First-principles data

Formula; Case; Functional; Remark; Result
Te-substituted 2H-MoS₂ (P63/mmc, 6.25% of the S sublattice, 2.3×10²¹ dopants/cm³); bulk layered crystal, periodic array of neutral dopants, at the undoped r2SCAN+rVV10 lattice, no spin-orbit coupling; TASK on r²SCAN+rVV10 geometries; not checked against measurements; "band velocity relative to the undoped band's (corrected for the array's band folding, conduction band, at the level that one electron per dopant would reach) 1.14; spectral weight kept by the unfolded band (conduction band, at the level that one electron per dopant would reach) 87 %; share of the band on Te (conduction band, at the level that one electron per dopant would reach) 3.2 %; share of the band on the replaced atom before doping (conduction band, at the level that one electron per dopant would reach) 1.8 %"
HfS₂:As (space group P-3m1) with As substituting 1.04% of S, [As_S] = 3.1×10²⁰ cm⁻³; bulk layered crystal, periodic array of neutral dopants, at the undoped r2SCAN+rVV10 lattice, no spin-orbit coupling; r²SCAN on r²SCAN+rVV10 geometries; not checked against measurements; "band velocity relative to the undoped band's (corrected for the array's band folding, valence band, at the level that one hole per dopant would reach) 0.92; spectral weight kept by the unfolded band (valence band, at the level that one hole per dopant would reach) 76 %; share of the band on As (valence band, at the level that one hole per dopant would reach) 6.6 %; share of the band on the replaced atom before doping (valence band, at the level that one hole per dopant would reach) 1.0 %"
ZnSe (F-43m) with P replacing 3.12% of the Se atoms (6.9×10²⁰ cm⁻³); periodic array of neutral dopants, at the undoped r2SCAN lattice, no spin-orbit coupling; HSE06 on r²SCAN geometries; not checked against measurements; "band velocity relative to the undoped band's (corrected for the array's band folding, at the Fermi surface) 0.99; spectral weight kept by the unfolded band (at the Fermi surface) 77 %; share of the band on P (at the Fermi surface) 12 %; share of the band on the replaced atom before doping (at the Fermi surface) 2.5 %"
GaAlAs₂ (P-4m2) doped with magnesium to 3.4×10²⁰ cm⁻³ (3.12% of the aluminum sites); ordered alloy, periodic array of neutral dopants, at the undoped r2SCAN lattice, no spin-orbit coupling; r2SCAN; not checked against measurements; "band velocity relative to the undoped band's (corrected for the array's band folding, at the Fermi surface) 0.94; spectral weight kept by the unfolded band (at the Fermi surface) 90 %; share of the band on Mg (at the Fermi surface) 0.6 %; share of the band on the replaced atom before doping (at the Fermi surface) 0.2 %"
heavily cadmium-doped InAlP₂ (P-4m2) with 12.5% indium-site substitution (1.4×10²¹ cm⁻³); ordered alloy, periodic array of neutral dopants, at the undoped r2SCAN lattice, no spin-orbit coupling; LAK on r²SCAN geometries; not checked against measurements; "band velocity relative to the undoped band's (corrected for the array's band folding, at the Fermi surface) 0.94; spectral weight kept by the unfolded band (at the Fermi surface) 73 %; share of the band on Cd (at the Fermi surface) 7.8 %; share of the band on the replaced atom before doping (at the Fermi surface) 2.2 %"
crystalline AlAs (F-43m) containing 6.25 Ge_As impurities per hundred As sites (1.4×10²¹ cm⁻³); periodic array of neutral dopants, at the undoped r2SCAN lattice, no spin-orbit coupling; LAK on r²SCAN geometries; "not checked against measurements; the mass is rough, as the band is strongly mixed"; band velocity relative to the undoped band's (corrected for the array's band folding, at the Fermi surface) 1.03
rutile GeO₂ (P42/mnm) with F/(F+O) = 2.08% (1.5×10²¹ cm⁻³); periodic array of neutral dopants, at the undoped r2SCAN lattice, no spin-orbit coupling; LAK on r²SCAN geometries; not checked against measurements; "band velocity relative to the undoped band's (corrected for the array's band folding, at the Fermi surface) 0.99; spectral weight kept by the unfolded band (at the Fermi surface) 97 %; share of the band on F (at the Fermi surface) 1.0 %; share of the band on the replaced atom before doping (at the Fermi surface) 0.9 %"
cubic ZnS (F-43m) with Al on 1.56% of the Zn sites (4.0×10²⁰ cm⁻³); periodic array of neutral dopants, at the undoped r2SCAN lattice, no spin-orbit coupling; LAK on r²SCAN geometries; not checked against measurements; "band velocity relative to the undoped band's (corrected for the array's band folding, at the Fermi surface) 0.99; spectral weight kept by the unfolded band (at the Fermi surface) 98 %; share of the band on Al (at the Fermi surface) 1.4 %; share of the band on the replaced atom before doping (at the Fermi surface) 0.7 %"
InP (F-43m) with B on 6.25% of the In sites (1.2×10²¹ cm⁻³); periodic array of neutral dopants, at the undoped r2SCAN+rVV10 lattice, no spin-orbit coupling; TASK on r²SCAN geometries; not checked against measurements; "band velocity relative to the undoped band's (corrected for the array's band folding, conduction band, at the level that one electron per dopant would reach) 0.94; spectral weight kept by the unfolded band (conduction band, at the level that one electron per dopant would reach) 70 %; share of the band on B (conduction band, at the level that one electron per dopant would reach) 6.0 %; share of the band on the replaced atom before doping (conduction band, at the level that one electron per dopant would reach) 3.3 %"
rutile GeO₂ (P42/mnm) with Hf/(Hf+Ge) = 6.25% (2.2×10²¹ cm⁻³); periodic array of neutral dopants, at the undoped r2SCAN lattice, no spin-orbit coupling; r2SCAN; not checked against measurements; "band velocity relative to the undoped band's (corrected for the array's band folding, conduction band, at the level that one electron per dopant would reach) 0.98; spectral weight kept by the unfolded band (conduction band, at the level that one electron per dopant would reach) 90 %; share of the band on Hf (conduction band, at the level that one electron per dopant would reach) 1.4 %; share of the band on the replaced atom before doping (conduction band, at the level that one electron per dopant would reach) 3.3 %"
ZnSe (F-43m) with Na replacing 1.56% of the Zn atoms (3.4×10²⁰ cm⁻³); periodic array of neutral dopants, at the undoped r2SCAN lattice, no spin-orbit coupling; LAK on r²SCAN geometries; not checked against measurements; "band velocity relative to the undoped band's (corrected for the array's band folding, at the Fermi surface) 0.86; spectral weight kept by the unfolded band (at the Fermi surface) 83 %; share of the band on Na (at the Fermi surface) 0.2 %; share of the band on the replaced atom before doping (at the Fermi surface) 0.4 %"
Nb-doped In₂O₃ (Ia-3, 9.5×10²⁰ cm⁻³, 3.12% of In sites substituted); periodic array of neutral dopants, site beside 6 O, at the undoped r2SCAN lattice, site symmetry 2, no spin-orbit coupling; HSE06 on r²SCAN geometries; "not checked against measurements; another form is close in energy, and other methods may prefer it"; "band velocity relative to the undoped band's (corrected for the array's band folding, at the Fermi surface) 0.83; spectral weight kept by the unfolded band (at the Fermi surface) 77 %; share of the band on Nb (at the Fermi surface) 12 %; share of the band on the replaced atom before doping (at the Fermi surface) 1.6 %"